First-principles data

orthorhombic Sb2Se3 (space group Pnma), (100) surface, ending in Se over Sb, from the bulk band edges; r2SCAN+rVV10; EA 4.2 eV; vs experimental value: Sb2Se3 (Pnma): electron affinity 4.15 eV